DFT results

compound  space group  case  functional  remark  result
Ag6Al  -  (101) film, about 9 Å thick ({771} on the underlying cubic axes), with Zn for the outermost Ag  PBEsol  -  calculated bandgap 0.00 eV
Mo2RuNi  I4/mmm  -  HSE06  -  electronic density of states near the Fermi level (within about 0.2 eV) 0.409 states/eV per atom; average Fermi velocity 8.202 10⁵ m/s
Si3C  P-6m2  -  PET-OMat-S (machine-learned potential)  -  atomic volume 15.1 Å³ per atom
Ca$_{2}$Pd$_{2}$Au$_{3}$ (001) surface  #12  6.4 Å film  HISS  -  calculated bandgap 0.00 eV
InAu$_{2}$SnBi  #12  -  LDA (VWN)  -  electronic density of states near the Fermi level (within about 0.2 eV) 0.411 states/eV per atom
MgInAl (100) surface  #129  6.2 Å film  HSE12s  doubtful  workfunction 3.93 eV
Zr$_{2}$Co$_{2}$Cu  #127  -  r2SCAN+rVV10  -  atomic volume 15.2 Å³ per atom
scheelite-type barium tungstate  #88  Ga replacing W, 1 in 8  HSE06  -  calculated largest spacing between adjacent energy levels near the Fermi level 3.475 eV; calculated gap between the highest occupied and lowest unoccupied levels 0.811 eV; total magnetization of the cell 3 μ_B; largest atomic spin magnetic moment 0.652 μ_B